With DFT-PBEsol, we obtain for SrCaSnO4 (#63) a volume per atom of 14 Å³/atom.
Calculations on FeNiPt (#63) with DFT-PBEsol yield a volume per atom of 13 Å³/atom.
With r2SCAN-L, we obtain for InGaAlTe4 (#82) (remark: doubtful: it relaxed to a cell whose proportions differ from the given one's by over 8%) a volume per atom of 35 Å³/atom.
With DFT-r2SCAN, we obtain for Hf3Ni2Ge4 (C2/m) a volume per atom of 16 Å³/atom.
Calculations on Sr4MgZnSb3As (#8) with DFT-PBEsol yield a volume per atom of 31 Å³/atom.
Calculations on SrCaMgAsSb (#36) with PET-OMAD-S (machine-learned potential) yield a volume per atom of 29 Å³/atom.
With PET-MAD-S 1.6 (machine-learned potential), we obtain for TiZnGa (#194) a volume per atom of 15 Å³/atom.
Calculations on Ca2YLu3O8 (#8) with DFT-PBEsol yield a volume per atom of 13 Å³/atom.
With MACE-MPA-0 (machine-learned potential), we obtain for Y5GaAl4 (#123) a volume per atom of 24 Å³/atom.
With MACE-MPA-0 (machine-learned potential), we obtain for Ac2Cu2O5 (C2/m) a volume per atom of 16 Å³/atom.
With DFT-r2SCAN, we obtain for CaMgY2O8 (#8) a volume per atom of 13 Å³/atom.
Calculations on stannite Ag2ZnSnS4 with DFT-PBEsol yield a volume per atom of 22 Å³/atom.
With r2SCAN+D3(BJ)-ATM, we obtain for MoReS4 (#6) a volume per atom of 18 Å³/atom.
Calculations on NiPdSn8 (C222) with BEEF-vdW yield a volume per atom of 25 Å³/atom.
Calculations on TaVGe (#74) with DFT-PBEsol yield a volume per atom of 15 Å³/atom.
With DFT-PBEsol, we obtain for W3Ga (#223) a volume per atom of 15 Å³/atom.